DFT results

Si0.5Ge0.5(100)-(2×1), with one Cl on each dimer atom, etch step (*Si)GeCl3 → *SiCl + GeCl2(g) (GeCl2 leaving; once the site has reacted with 2 Cl2), at a site where one Ge atom starts bonded to Cl at 2.17, Cl at 2.17, Cl at 2.17, Si at 2.52 Å, 1.22 nm² cell by r2SCAN+rVV10 (remark: includes the strain of a crowded layer; one random arrangement of the alloy) → d_Si-Cl (new bond, product) 2.06 angstrom
O vacancy near the interface of monoclinic HfO2(001) on amorphous SiO2, 2.2 Å into the amorphous SiO2 from interface 1, total charge 0, reaction: Si-Si + H2O → Si-OH + H-Si by r2SCAN (remark: one path at one site in one model; a route with other bond changes is lower; an end point may not be fully relaxed; may include a change elsewhere in the stack; only H's modes are counted; not checked against measurements) → zero-point energy correction to the forward activation energy, with hydrogen -0.137 eV, ΔE_ZPE‡ (forward, D) -0.097 eV, ΔZPE of the reverse barrier with hydrogen -0.075 eV, change in reverse barrier height due to zero-point energy, D case -0.053 eV, zero-point energy of the products minus that of the reactants, with hydrogen -0.062 eV, reaction-energy shift from zero-point motion for ²H -0.044 eV
Ga-P bond breaking by acid hydrolysis (H3O⁺, aqueous) in the Ga(OH)2(H2O)-PH2 cluster model of GaP, 4 additional explicit water molecules, 1 M etchant, hydrolysis by PBE0-D3(BJ)/SMD//B3LYP-D4 (remark: this method missed its lab check; in ωB97M-V/SMD it lies below a neighboring minimum, so is no barrier from that side; includes the metal's uptake of water; the metal may hold too few waters) → Gibbs free energy of TS2 (Ga–P bond cleavage) relative to the separated reactants at 25 °C -3.0 kJ mol⁻¹
hydroxylated monoclinic HfO2(-111), with 2.3 terminal OH and 2.3 bridging OH per nm², adsorbed product of the step O-H* + HfI4 → O-HfI3* + HI, coverage 0.76 per nm² by r2SCAN on r2SCAN+rVV10 geometries (remark: the product may have lower forms) → adsorption-induced vacuum level shift ΔE_vac (relative to the surface without adsorbate) 1.00 eV
Sc–O bond cleavage in ScF2(H2O)-OSc(OH)2(H2O) (a cluster model of Sc2O3) by OH⁻ in aqueous solution, 3 additional explicit water molecules, 1 M etchant, hydrolysis by ωB97M-V/SMD//B3LYP-D4 (remark: this method missed its lab check; includes the metal's uptake of water; the metal may hold too few waters; forms with a further bridge, which can be much lower, were left out) → ΔE_elec of the reactant complex vs. separated reactants -199.5 kJ mol⁻¹, transition-state electronic energy for Sc–O bond cleavage relative to separated reactants -153.0 kJ mol⁻¹, electronic energy ΔE of the product complex referenced to the free reactants -154.7 kJ mol⁻¹
GaN, Li interstitial, q = +1, defect density 1×10²⁰ cm⁻³, without phonon-carrier scattering, orientational average by r2SCAN + T-matrix and Boltzmann transport (remark: this method missed its lab check on dopants that give free carriers; the defect's scattering is probably a little low) → lattice contribution to thermal conductivity at 300 K including boundary scattering with Lb = 20 nm 17.2 W/m-K, lattice contribution to thermal conductivity at 300 K including boundary scattering with Lb = 100 nm 40.7 W/m-K, lattice contribution to thermal conductivity at 300 K including boundary scattering with Lb = 1000 nm 88.5 W/m-K
NH3 adsorbed on hydroxylated anatase TiO2(001), with 4.7 terminal OH per nm², coverage 0.78 per nm², intact by HSE06-D3//r2SCAN+rVV10 (remark: not checked against measurements; the real surface's reconstruction is left out; at best metastable, as a reacted form is lower in r2SCAN+rVV10) → adsorption energy E_ads (negative = exothermic) -0.84 eV
Ru (space group P6_3/mmc), decohesion at a (0001) layer of interstitial hydrogen atoms, H in the uncleaved crystal, H areal density 15.79 nm⁻², i.e. 1 per 2D primitive cell, uncharged cell, interlayer spacing 2.13 Å at the cut by r2SCAN → Bader charge on H -0.21 e, shortest H-Ru interatomic distance 1.963 angstrom, expansion perpendicular to the sheet 0.18 angstrom
layered hexagonal (held flat) AlN with Ge on 12.5% of the cation sites and compensating vacancies on 4.17% of the cation sites, stress-free, one quasi-random Al40Ge6N48 cell by r2SCAN+rVV10 (remark: not checked against measurements) → unit-cell parameter a 3.287 angstrom, unit-cell parameter c 4.185 angstrom
Ni2Si (space group Pnma), F migration by the interstitial mechanism, in the fastest direction, along [010], under 1 bar of F2, as if the solution stayed dilute and no compound formed by r2SCAN+rVV10 + harmonic transition-state theory on rescaled r2SCAN geometries and vibrations (remark: not checked against measurements) → base-10 logarithm of the permeability in atoms per meter per second at 100 °C -1.7, base-10 logarithm of the permeability in atoms per meter per second at 400 °C 6.9, base-10 logarithm of the permeability in atoms per meter per second at 800 °C 11.0
loss of OH⁺ from gaseous SiCl(OH)⁺ to leave neutral SiCl by ωB97M-V//ωB97X-D3(BJ) (remark: not checked against measurements) → energy change on dissociation at 0 K 8.90 eV
amorphous indium zinc oxide with an atomic In:Zn ratio of 1:1, Zn atom (bonded to 4 O at 1.90 to 2.27 Å), defect-free, melt-quenched sample 1 by r2SCAN (remark: such values missed their lab check; a learned potential made the glass) → ⁶⁷Zn C_Q 33.1 MHz, quadrupolar asymmetry 0.35
ZnO, missing Zn atom, net magnetization 2 μB (q = 0), 1 μB (q = -1) by DD-r2SCAN (remark: the carrier changes its orbital on the way; such barriers missed their lab check, and real ones can be far lower) → activation barrier for capture of an electron at charge 0, Marcus model 0.46 eV, Marcus barrier for hole capture in charge state -1 0.05 eV
W(CH3)6* dissociation to W(CH2)(CH3)5* + H* at the (110) surface of tungsten by RPBE//rev-vdW-DF2 (remark: a reactant or product has no intact minimum; the reactant is unbound in this method, so this means little) → barrier height from the adsorbed reactant to the transition state 0.58 eV
gas-phase reaction [Al(SH)3]2 → 2 Al(SH)3 by a collision-limit estimate on CCSD(T)//PBE0-D3(BJ) (remark: not checked against measurements) → log10 of an upper bound on the high-pressure rate constant in s⁻¹ at 200 °C 4.2, log10 of an upper bound on the high-pressure rate constant in s⁻¹ at 300 °C 6.8, log10 of an upper bound on the high-pressure rate constant in s⁻¹ at 400 °C 8.6
splitting of chemisorbed SiH2Cl into adsorbed SiH2 and a chlorine adatom on Si-terminated CoSi2(111) by harmonic transition-state theory on rev-vdW-DF2 (remark: this method missed its lab check on barriers) → log₁₀ of the forward rate constant kf (s⁻¹) at 200 °C 9.9, log₁₀ of the forward rate constant kf (s⁻¹) at 300 °C 10.3, log₁₀ of the forward rate constant kf (s⁻¹) at 400 °C 10.6, log10(k_rev/s⁻¹) at 300 °C, per site at unit coverages 10.5